First-principles data

formula & symmetry & functional & E_form [eV/atom] \\
\hline
SnPtS₂Se₂ & P2/m & DFT (LDA) & -0.49 \\